Calculated properties

With r2SCAN, we obtain for La3NiPt4 in P-6 a net magnetic moment of 0.00 μB/atom.

With r2SCAN, we obtain for KHg<sub>3</sub> in No. 221 a volume of 29.8 Å³/atom.

With HSE06, we obtain for Al<sub>2</sub>CF<sub>2</sub> in No. 119 a calculated band gap of 2.83 eV.

Calculations on Sr<sub>8</sub>H<sub>8</sub>I<sub>5</sub>Br<sub>3</sub> in No. 6 with r2SCAN yield a net magnetic moment of 0.00 μB/atom.

With r2SCAN+rVV10, we obtain for PbZnVO<sub>4</sub>(OH) in No. 19 a net magnetic moment of 0.00 μB/atom.

With r2SCAN fit to orders, we obtain for Cr2SeS2 in C2/c (transition: Curie) a Curie-Weiss temperature by the fit to orders of 347 K, a magnon bandwidth by the fit to orders of 104 meV and a spin-wave stiffness by the fit to orders of 168 meV Å².

Calculations on Sc5Rh2In4 in Pbam with r2SCAN yield a density of 6.56 g/cm³, an energy above competing phases of -4 meV/atom, a cohesive energy of 4.46 eV/atom and a states at Fermi level of 0.46 per eV per atom.

Calculations on Ba8CaTe3O18 in P21/c with r2SCAN yield a volume of 15.9 Å³/atom.

With r2SCAN, we obtain for TlPaO<sub>4</sub> in No. 15 a volume of 13.5 Å³/atom.

With r2SCAN, we obtain for LiNdTi<sub>2</sub>O<sub>6</sub> in No. 26 a density of 5.06 g/cm³ and an energy above competing phases of 13 meV/atom.

Calculations on paraguanajuatite (Bi<sub>2</sub>Se<sub>3</sub>) with rev-vdW-DF2 yield a density of 7.49 g/cm³. Experimentally, it has a density of 7.702 g/cm³ (293 K).

Calculations on KTiIO<sub>6</sub> in No. 149 with HSE06 yield a calculated least direct gap of 3.99 eV.

Calculations on InSiTe<sub>3</sub> in No. 148 with r2SCAN yield a net magnetic moment of 0.00 μB/atom.

Calculations on MgIr<sub>4</sub>Al<sub>3</sub> in No. 229 with PBEsol, harmonic yield a lowest optical phonon at Γ (negative if imaginary) by PBEsol of 121 cm⁻¹, a highest phonon at Γ without the LO shift by PBEsol of 385 cm⁻¹, a lowest phonon among the waves that double the cell (negative if imaginary) by PBEsol of 95 cm⁻¹, a most imaginary phonon (negative, or 0 if there is none) by PBEsol of 0 cm⁻¹, a top of the phonon spectrum by PBEsol of 434 cm⁻¹ and a mean phonon frequency by PBEsol of 231 cm⁻¹.

With r2SCAN, we obtain for Pr<sub>2</sub>MgAu<sub>5</sub>Hg<sub>2</sub> in No. 166 (remark: 4f moments left out) a net magnetic moment of 0.00 μB/atom.

With optB88-vdW, we obtain for GaAlSe2 in R3m a density of 4.18 g/cm³.